{"compound": "HgZn2SeTe2", "space_group": "Cm", "system": "neutral Se-on-Hg antisite, under +4.5% of biaxial strain in the (10-10) plane (on the ordered crystal's own axes), 24-atom cell", "method": "PBEsol", "mean outward shift of the defect site's first shell of neighbours [Å]": -0.003, "largest shift of a host atom [Å]": 0.264}
{"compound": "WAlBi", "space_group": "I4mm", "system": "neutral Vac_{W}, 27-site supercell", "method": "PBE", "mean outward shift of the defect site's first shell of neighbours [Å]": 0.014, "largest shift of a host atom [Å]": 0.138}
{"compound": "WMoSe₂Te₂", "space_group": "P3m1", "system": "neutral Te_{W}, 24-site supercell", "method": "rev-vdW-DF2", "mean outward shift of the defect site's first shell of neighbours [Å]": 0.249, "largest shift of a host atom [Å]": 0.556}
{"compound": "WMoGe₂Si₂", "space_group": "P4mm", "system": "neutral Vac_{W}, 24-site supercell", "method": "PBEsol", "mean outward shift of the defect site's first shell of neighbours [Å]": -0.038, "largest shift of a host atom [Å]": 0.073}
{"compound": "Sc3AlN4", "space_group": "Pmmm", "system": "neutral Sc vacancy (site 1 of 2), under +0.75% of biaxial strain in the (100) plane ({110} on the underlying cubic axes), 32-atom cell", "method": "PBEsol", "mean outward shift of the defect site's first shell of neighbours [Å]": 0.084, "largest shift of a host atom [Å]": 0.112}
{"compound": "La₂FeAlO₆", "space_group": "R3̄", "system": "neutral Vac_{Al}, 40-site supercell", "method": "PBEsol", "mean outward shift of the defect site's first shell of neighbours [Å]": 0.175, "largest shift of a host atom [Å]": 0.249}
{"compound": "MgSn₂O₄", "space_group": "Imma", "system": "neutral Vac_{Mg}, 28-site supercell", "method": "LDA", "mean outward shift of the defect site's first shell of neighbours [Å]": 0.342, "largest shift of a host atom [Å]": 0.379}
{"compound": "GeSiC", "space_group": "P3m1", "system": "neutral Si_{C} (next to 1 Ge and 3 Si), 24-site supercell", "method": "PBEsol", "mean outward shift of the defect site's first shell of neighbours [Å]": 0.243, "largest shift of a host atom [Å]": 0.265}
{"compound": "SrAl₄", "space_group": "I4/mmm", "system": "neutral Vac_{Sr}, 25-site supercell", "method": "r2SCAN", "mean outward shift of the defect site's first shell of neighbours [Å]": -0.020, "largest shift of a host atom [Å]": 0.057}
{"compound": "Fe", "space_group": "Fm3̄m", "system": "neutral Vac_{Fe}, 27-site supercell", "method": "PBEsol", "remark": "doubtful", "mean outward shift of the defect site's first shell of neighbours [Å]": 0.014, "largest shift of a host atom [Å]": 0.018}
{"compound": "MnHfO3", "space_group": "R3c", "system": "neutral Hf-on-Mn antisite, 40-atom cell", "method": "LDA", "mean outward shift of the defect site's first shell of neighbours [Å]": -0.055, "largest shift of a host atom [Å]": 0.095}
{"compound": "W₃Ge₂Si₄", "space_group": "I4/mmm", "system": "neutral Vac_{Ge}, 36-site supercell", "method": "PBE", "mean outward shift of the defect site's first shell of neighbours [Å]": -0.064, "largest shift of a host atom [Å]": 0.183}
{"compound": "CdHgTe₂", "space_group": "P4̄m2", "system": "neutral Vac_{Hg}, 32-site supercell", "method": "PBE", "mean outward shift of the defect site's first shell of neighbours [Å]": -0.246, "largest shift of a host atom [Å]": 0.247}
{"compound": "Mo₄S₄Se₃Te", "space_group": "P3m1", "system": "neutral Vac_{Se} (site 1 of 3), 36-site supercell", "method": "PBE+D3(BJ)", "mean outward shift of the defect site's first shell of neighbours [Å]": -0.021, "largest shift of a host atom [Å]": 0.043}
{"compound": "Cs₂PtF₆", "space_group": "Fm3̄m", "system": "neutral Vac_{F}, 36-site supercell", "method": "PBEsol", "mean outward shift of the defect site's first shell of neighbours [Å]": -0.127, "largest shift of a host atom [Å]": 0.159}
{"compound": "Ga4SbAs3", "space_group": "P3m1", "system": "neutral Ga vacancy (site 4 of 4), 32-atom cell", "method": "PBEsol", "mean outward shift of the defect site's first shell of neighbours [Å]": -0.373, "largest shift of a host atom [Å]": 0.412}
{"compound": "Cu2InAlO4", "space_group": "P-3m1", "system": "neutral O vacancy (next to 3 Al and 1 Cu), 32-atom cell", "method": "PBE", "mean outward shift of the defect site's first shell of neighbours [Å]": -0.097, "largest shift of a host atom [Å]": 0.460}
{"compound": "Hf3TiC2N2", "space_group": "R3m", "system": "neutral N-on-C antisite (next to 3 Hf and 3 Ti), 32-atom cell", "method": "r2SCAN", "mean outward shift of the defect site's first shell of neighbours [Å]": 0.014, "largest shift of a host atom [Å]": 0.033}
{"compound": "Mo4SSe7", "space_group": "Cm", "system": "neutral Mo vacancy (site 3 of 4), 24-atom cell", "method": "PBE+D3(BJ)", "mean outward shift of the defect site's first shell of neighbours [Å]": -0.017, "largest shift of a host atom [Å]": 0.510}
{"compound": "TaWMoS6", "space_group": "Cm", "system": "neutral S vacancy (site 4 of 6), 27-atom cell", "method": "rev-vdW-DF2", "mean outward shift of the defect site's first shell of neighbours [Å]": -0.014, "largest shift of a host atom [Å]": 0.079}
{"compound": "HfSiO₄", "space_group": "F4̄3m", "system": "neutral Vac_{Hf}, 24-site supercell", "method": "PBEsol", "mean outward shift of the defect site's first shell of neighbours [Å]": 0.173, "largest shift of a host atom [Å]": 0.820}
{"compound": "MgZnSn₂O₆", "space_group": "R3", "system": "neutral Zn_{Sn} (site 2 of 2), 40-site supercell", "method": "LDA", "mean outward shift of the defect site's first shell of neighbours [Å]": -0.013, "largest shift of a host atom [Å]": 0.133}
{"compound": "SiGe2N4", "space_group": "P21/m", "system": "neutral Si vacancy, 28-atom cell", "method": "PBEsol", "mean outward shift of the defect site's first shell of neighbours [Å]": 0.048, "largest shift of a host atom [Å]": 0.227}
{"compound": "Ru₅CuAl₆", "space_group": "Cmmm", "system": "neutral Vac_{Ru} (site 2 of 3), 24-site supercell", "method": "PBEsol", "mean outward shift of the defect site's first shell of neighbours [Å]": -0.023, "largest shift of a host atom [Å]": 0.032}